Computed values

1. Ag6YF12 in R-3, No. 148: r2SCAN heat of formation -1.90 eV/atom
2. BPO4NH3 in P3, No. 143: r2SCAN+D4 V/N 9.3 Å3/atom